Calculations on a neutral Fe vacancy (next to 6 Co and 6 Ni) in Fe2Co2PtNi3 (space group Pmm2) (32-atom cell, from the pure elements) with r²SCAN+rVV10 (remark: doubtful: it includes the strain energy of another functional's geometry) yield a defect formation enthalpy ΔHf of 2.49 eV.
Calculations on Ti3FeRu5Si3 (space group Imm2) with DFT (r2SCAN) (remark: doubtful: the gap is so narrow that the bands may be inverted) yield an electron effective mass m* of 0.45 m₀.
With PET-OMat-S (machine-learned potential), we obtain for copper substituting for gallium (Cu(Ga)) in TlSe-type InGaTe2 (substituted fraction x = 1/8) a substitution energy of 1.32 eV.
Calculations on the (100) surface of UOS (space group P4/nmm) (5.6 Å film) with DFT (r2SCAN) (remark: doubtful: the cell isn't fully relaxed) yield a conduction band minimum below the vacuum level of 4.19 eV.
Calculations on ZrSiSe4 (space group I41/a) with PET-OMat-S (machine-learned potential) yield a mean atomic volume of 22.6 Å3/atom.
Calculations on the (11-20) surface of BaIrAlO6 (space group P312) (7.6 Å film) with TM yield a conduction band minimum below the vacuum level of 5.60 eV.
With SG4, we obtain for P substituting for Si (site 4 of 9) in Sn2GeSi9 (space group Pmm2) (1 in 36) a calculated electronic gap between occupied and empty levels of 0.000 eV.
Calculations on a neutral aluminum vacancy defect (Va(Al)) in V2AlN (space group R-3m) (cell size N_atoms = 28) with DFT (PBEsol) yield a DOS within ~0.4 eV of EF of 0.913 states/eV per atom.
With SevenNet-l3i5 (machine-learned potential), we obtain for SrAu2SnS4 (space group I222) a lowest zone-center optical phonon frequency (negative if imaginary) of 18.95 cm^-1.
Calculations on phosphorus substituting for selenium (P(Se)) in Hf2N2Se (space group Immm) (substituted fraction x = 1/5) with DFT (PBEsol) yield a total magnetic moment per cell of 1 μ_B and a largest local spin magnetic moment μ_spin of 0.432 μ_B.
With DFT (r2SCAN), we obtain for the (010) La6NSe3S2 surface (space group C2/m) (d_slab = 12.3 Å) an average nearest-neighbor distance of 2.776 Å, a separation of the film's two opposite outermost atomic planes of 10.53 Å and a smallest interatomic separation of 2.409 Å.
With hybrid DFT (HSE06), we obtain for germanium substituting for silicon (Ge(Si)) in Fe5B2Si (space group Fmmm) (substituted fraction x = 1/4) (remark: doubtful: it includes the strain energy of another functional's geometry) a substitution energy of 0.72 eV.
With AM05, we obtain for Mg3Y3IrAgCu (space group P3) a DOS within ~0.4 eV of EF of 0.761 states/eV per atom.
With MACE-MPA-0 (machine-learned potential), we obtain for BaPbMgN6Ge6O6 (space group R3) a mean atomic volume of 16.0 Å3/atom.
Calculations on the (100) Ti3Au4Al surface (space group I4/mmm) (d_slab = 6.6 Å) with DFT (PBEsol) yield a DOS within ~0.2 eV of EF of 1.145 states/eV per atom, a near-EF spin polarization of 0.21 % and a largest local spin magnetic moment μ_spin of 0.560 μ_B.
With DFT (r2SCAN), we obtain for nitrogen substituting for oxygen (N(O)) in barium zinc oxysulfide (space group P3m1) (substituted fraction x = 1/9) a substitution energy of 5.44 eV.